Computed values

half-Heusler LiInGe; r2SCAN; Im ε_inter at ħω = 3 eV 20; Im ε_inter at ħω = 5 eV 6.5
holmium thiophosphate (HoPS4) [I41/acd]; r2SCAN; electron effective mass mn* (density of states) 3.7 m_0; Nc at 300 K 1.8e+20 per cm³; ΔE to next CB 0.00 eV; hole effective mass mp* 1.5 m_0; m*_DOS,h 2.3 m_0; hole effective density of states (Nv) at 300 K 8.8e+19 per cm³
Y2In2Al [P4/mbm]; r2SCAN; unscreened Drude plasma frequency ħω_p 3.60 eV; position of the lowest plasmon resonance 12.68 eV; solar absorptance at zero transmittance 44 %; visible light transmittance of a 10 nm film 22 %; spectral width of the indefinite-permittivity range 0.00 eV; average imaginary part of the interband relative permittivity (800–2500 nm) 31
InSb2Te [P4/mmm]; r2SCAN+rVV10; ρλ product along the least favorable axis 11.3 ×10⁻¹⁶ Ω m²